First-principles data

Task: estimate the ωB97M-V/SMD//B3LYP-D4 with no outer waters result for the aqueous [Ru(OH)<sub>2</sub>(H<sub>2</sub>O)<sub>4</sub>] complex (distorted octahedral, singlet).
Answer: ruthenium–hydroxo Wiberg bond order (WBO) 0.43, lowest Wiberg index between ruthenium and an aqua ligand 0.22 and greatest Ru–O<sub>w</sub> Wiberg index among the water ligands 0.28